[revTPSS] ordered Sn₀.₁₂₅Ge₀.₇₅Si₀.₁₂₅ [P3m1, #156], at 1 GPa: average volume per atom = 23.8 Å³ per atom
[SevenNet-0 (machine-learned potential)] C₂TaTi₃ [P6₃/mmc, #194] (remark: without LO-TO splitting): maximum zone-center phonon frequency (no LO-TO splitting) = 663 cm^-1
[GW (G0W0 from HSE06)] AsMgNa [P4/nmm, #129]: computed electronic band gap = 2.30 eV
[RPA@r2SCAN] CuNi₂W [P4/mmm, #123]: formation energy from the elements = 0.04 eV/atom